Calculated properties

Compound  Symmetry  Case  Theory  Remark  Result
tetragonal ordered Mg₀.₅Zn₀.₅Pd  P4/mmm, tetragonal  (110) surface plane, 4.2 Å film  r²SCAN  -  work function Φ 4.23 eV
tetragonal Pd₄Zn₂GaSn  P4/mmm, tetragonal  point defect Sn_Pd (q = 0), 32-atom cell, from the pure elements  MACE-MPA-0 (machine-learned potential)  -  formation energy E_f 2.15 eV
cubic MgHfNiCu  F4̄3m, cubic  point defect Mn_Cu, 1 in 8  PBEsol  -  density of states within about 0.4 eV of the Fermi energy 0.667 states/eV per atom
monoclinic HfZrS₃Se  C2/m, monoclinic  2D sheet, 3 layers  r²SCAN+rVV10  -  calculated bandgap 1.07 eV
trigonal Co₆Ni₇Cu  P3m1, trigonal  point defect Ag_Ni (site 6 of 7), 4.76% Ag  PBEsol  -  density of states within about 0.4 eV of the Fermi energy 1.129 states/eV per atom; spin polarization near the Fermi level -62.70 %; total spin magnetic moment of the cell 41.33 μB; largest on-site spin moment 1.732 μB
hexagonal ZrMoN₂  P6̄m2, hexagonal  point defect Moᵢ (q = 0), 32-atom cell, from the pure elements  SevenNet-l3i5 (machine-learned potential)  -  formation energy E_f 2.25 eV
BaZn3Ga  I4mm  (100) surface, 6.7 Å film  LDA  doubtful  density of states within about 0.2 eV of the Fermi energy 0.669 states/eV per atom
trigonal MoCoNi  P3m1, trigonal  (112̄0) surface plane, 6.5 Å film  EAM (force field)  -  specific surface energy 1.99 J/m²
hexagonal YScPt₄Al₂  P6̄m2, hexagonal  -  HSE06  -  density of states within about 0.4 eV of the Fermi energy 0.423 states/eV per atom
trigonal CdZn₅SeTe₅  P3m1, trigonal  point defect Cuᵢ (q = 0), 36-atom cell, from the pure elements  SevenNet-0 (machine-learned potential)  -  formation energy E_f 0.94 eV
monoclinic AcCN₂F  P2₁/m, monoclinic  -  HSE06  -  lattice constant a 5.477 Å; b-axis lattice constant 4.138 Å; unit cell dimension c 6.676 Å
cubic BaSrSi  F4̄3m, cubic  point defect V_Sr (q = 0), 24-atom cell, from the pure elements  r²SCAN+D4  -  formation energy E_f 2.06 eV